DFT results

- barium metaniobate (BaNb2O6) (Pmma, No. 51): HSE06 HSE06 Fermi surface complexity factor for electrons 5.2, effective mass m* of electrons along the axis of smallest mass from the HSE06 hybrid functional 0.30 m0, m_e* (HSE06, heaviest direction) 22.74 m0, minimum vertical separation between the two lowest conduction bands near the CBM (HSE06) 0.00 eV, assured electron Fermi-surface complexity factor N_v*K* at the HSE06 level 5.2, assured HSE06 electron DOS effective mass 1.97 m0
- orthorhombic strontium plumbate (Pnma, No. 62): HSE06 HSE06 Fermi surface complexity factor for electrons 1, effective mass m* of electrons along the axis of smallest mass from the HSE06 hybrid functional 0.38 m0, m_e* (HSE06, heaviest direction) 0.55 m0, minimum vertical separation between the two lowest conduction bands near the CBM (HSE06) 2.46 eV, assured electron Fermi-surface complexity factor N_v*K* at the HSE06 level 1, assured HSE06 electron DOS effective mass 0.45 m0